DFT results

formula; symmetry; system; lab value; theory; result
Sc9Hf4Al7C16; R3m, #160; -; -; r2SCAN; ΔE_f -0.68 eV atom⁻¹
Mo3Te2O15; Cc, #9; -; -; r2SCAN; "G-modulus 79 GPa; elastic modulus 173 GPa"
WTeO6; R-3; neutral O vacancy; -; r²SCAN+U; vacancy-induced change in total magnetic moment 0.00 Bohr magnetons
Rb2Pd3S4; Fmmm, #69; S-site vacancy (VS); -; the study of a defect in HSE06 (with r²SCAN's lattice and size correction); "donor ionisation energy E_C − E_D calculated with HSE06 1.77 eV; E_A − E_VBM of the defect (HSE06) 2.02 eV; HSE06 trap depth of the deepest defect level, relative to the nearest band edge 0.49 eV"
Be5TeS4; P21; -; -; HSE06; volume 15.7 Å³/atom
Pd2PtCu4; R-3m; -; -; r2SCAN; ΔE_f -0.07 eV atom⁻¹
HgTe; P42/mnm; -; HgTe (phase not stated): band gap = 0.0 eV (zero-gap material); HSE06; calculated E_g 0.00 eV
ZnW6O12; R-3; -; -; r2SCAN; "density ρ 9.92 g cm⁻³; energy relative to competing phases 62 meV per atom; cohesive energy per atom 6.32 eV atom⁻¹"